HSE06 on r²SCAN+rVV10 geometries predicts that polar orthorhombic (Pca21) Hf0.5Zr0.5O2 with Gd on 12.5% of the cation sites, Ce on 6.25% of the cation sites and compensating vacancies on 3.12% of the O sites (stress-free, one quasi-random Hf13Zr13Gd4Ce2O62 cell, uniform polarization reversal with oxygen crossing the cation planes, through Pbcm) (remark: not checked against measurements; the polar phase is strongly distorted; a more distorted form of the stress-free polar phase is lower) has a switching barrier E_b of 154.8 meV per formula unit. r2SCAN meta-GGA gives wurtzite AlN with B on 8.33% of the cation sites, with the dopants confined to every second basal plane (stress-free, Al44B4N48 cell, uniform polarization reversal through the layered hexagonal structure) (remark: not checked against measurements) a switching barrier E_b of 270.7 meV per formula unit and a ΔE between final and initial polarization states, E_final − E_initial, with dopants kept on their original sites of 0.0 meV per formula unit. r²SCAN+rVV10 predicts that wurtzite Al₀.₆₇Sc₀.₃₃N with 4.17% Lu on the cation sublattice (zero stress, single Al₃₀Sc₁₆Lu₂N₄₈ SQS, lowest-energy unconstrained switching path found, 48 f.u. reversed) (remark: not checked against measurements) has a switching barrier E_b of 62.3 meV per formula unit. r²SCAN+rVV10 predicts that polar orthorhombic (Pca21) HfO2 with Ba on 3.12% of the cation sites and compensating vacancies on 1.56% of the O sites ((001) film at -2% biaxial strain, one quasi-random Hf31BaO63 cell, uniform polarization reversal with the polar and spacer layers swapping roles) (remark: not checked against measurements) has a switching barrier E_b of 103.0 meV per formula unit, a ΔE between final and initial polarization states, E_final − E_initial, with dopants kept on their original sites of 41.0 meV per formula unit and a P_s = ΔP/2 along the c axis of 55.7 μC/cm2. HSE06 on r²SCAN+rVV10 geometries predicts that wurtzite AlN with Ca on 12.5% of the cation sites and Hf on 12.5% of the cation sites (stress-free, one quasi-random Al36Ca6Hf6N48 cell, lowest unconstrained path found for polarization reversal in 48 formula units) (remark: not checked against measurements) has a switching barrier E_b of 58.5 meV per formula unit. DFT (PBEsol) predicts that wurtzite Al₀.₇₅Sc₀.₂₅N with 8.33% B on the cation sublattice (zero stress, single Al₃₂Sc₁₂B₄N₄₈ SQS, lowest-energy unconstrained switching path found, 48 f.u. reversed) (remark: not checked against measurements) has a switching barrier E_b of 42.3 meV per formula unit. r2SCAN meta-GGA predicts that polar orthorhombic (Pca21) ZrO2 with Gd on 6.25% of the cation sites and compensating vacancies on 1.56% of the O sites ((111) film at 0% biaxial strain, one quasi-random Zr30Gd2O63 cell, uniform polarization reversal through the tetragonal structure) (remark: not checked against measurements) has a switching barrier E_b of 27.7 meV per formula unit, a ΔE between final and initial polarization states, E_final − E_initial, with dopants kept on their original sites of 15.1 meV per formula unit and a P_s = ΔP/2 along the c axis of 46.1 μC/cm2. DFT-LDA predicts that polar orthorhombic (Pca21) ZrO2 with Y on 6.25% of the cation sites and Ta on 6.25% of the cation sites ((001) film at -2% biaxial strain, one quasi-random Zr28Y2Ta2O64 cell, lowest unconstrained path found for polarization reversal in 32 formula units) (remark: not checked against measurements) has a switching barrier E_b of 31.6 meV per formula unit.